According to PBEsol ΔSCF on r2SCAN+rVV10 geometries, a Zr atom (in C9H24N3Zr; bonded to 3 N, and to 3 O of the surface) of the adsorbed product of the step O-H* + Zr(NEtMe)4 → O-Zr(NEtMe)3* + HNEtMe on hydroxylated (001) surface of monoclinic ZrO2 with 7.5 bridging OH groups per nm² (coverage 0.93 per nm²) (remark: its lab check passed, but had no case like this; its calibration, in a metal, may not carry over; the product may have lower forms; less sure for a transition metal in a compound) has an E_B(Zr 3d5/2) (adsorbate-free surface E_vac = 0, calibrated to one experimental line) of 185.33 eV.